We ran r²SCAN ΔSCF on a Ga atom (neighbours O at 1.88, 1.88, 1.89, 1.94 and 2.20 Å; nearest metal Ga at 3.05 Å; 3.13 Å from the defect) at interstitial H (charge +1; as a hydroxyl; nearest metals Ga at 2.3 Å, Ga at 2.4 Å, Ga at 2.5 Å, Ga at 2.7 Å and Ga at 3.1 Å) in amorphous Ga2O3 (a-Ga2O3) (remark: not checked against measurements; a learned potential made the glass; without the cell's charged background, about 0.2 eV higher per unit of positive charge) and found that its gallium 2p core-level binding energy minus its mean value in the film without defects is 0.07 eV.
We ran a collision-limit estimate on r²SCAN-D4//PBE0-D3(BJ) on the gas-phase reaction [ScH3]2 → 2 ScH3 (remark: not checked against measurements) and found that its upper limit of log10 k∞ (k∞ in s⁻¹) at 200 °C is -12.1, its upper limit of log10 k∞ (k∞ in s⁻¹) at 300 °C is -6.6 and its upper limit of log10 k∞ (k∞ in s⁻¹) at 400 °C is -2.8.
When interstitial O2 in amorphous In-Zn-O (In:Zn = 1:2) is calculated with r2SCAN (remark: a learned potential made the glass; not checked against measurements, and a related check on crystals missed), the standard deviation of the transition level ε(0/-2) over void-adjacent sites is 0.12 eV, the standard deviation of the transition level ε(0/-1) over void-adjacent sites is 0.15 eV and the standard deviation of the transition level ε(-1/-2) over void-adjacent sites is 0.27 eV.
When an O atom (neighbours Ga at 1.84 Å (which has 4 O), Ga at 1.95 Å (5 O), In at 2.13 Å (5 O)) in amorphous InGaZnO4 (cooled at 270 K/ps) (defect-free, quenched sample 3, 1 eV broadening, energy scale calibrated to ZnO's measured peak) is calculated with r²SCAN with a full core hole (remark: such values missed their lab check; a learned potential made the glass), the O K-edge absorption onset at a cross section of 0.25 Mb is 532.11 eV, the O K-edge XAS centroid (528–548 eV) is 538.73 eV, the energy of the 1st of 3 peaks in the oxygen K-edge X-ray absorption spectrum is 533.8 eV, the energy of the 2nd of 3 maxima in the oxygen K-edge X-ray absorption spectrum is 537.6 eV and the hν at O K-edge XAS peak 3 of 3 is 545.2 eV.
When the reaction CH3NCH* + O* → CH3NC* + OH* on Ru(0001) is calculated with r²SCAN+rVV10//rev-vdW-DF2 (remark: not checked against measurements), the energy of reaction with all species adsorbed separately is 0.79 eV.
We ran rev-vdW-DF2 on SiH3SiH2(a) → SiH3(a) + SiH2(a) at the Si-terminated Mo5Si3(110) surface (remark: this method missed its lab check) and found that its energy barrier for the surface reaction from the adsorbed initial state is 0.38 eV.
When substitutional C on the Se site in freestanding 2H-WSe2 monolayer is calculated with r²SCAN+rVV10, the most stable charge state for EF at midgap is 0.00 e.
We ran DD-PBE0 on HSE06 geometries on a defect pair of a Mg-on-Si substitution and a vacancy on the O sublattice in low quartz (SiO2) (charge -1, spin 1/2, about C1 symmetry) and found that its sum of Mg atomic spin populations is 0.09 electrons, its sum of O atomic spin populations is 0.24 electrons and its sum of Si atomic spin populations is 0.68 electrons.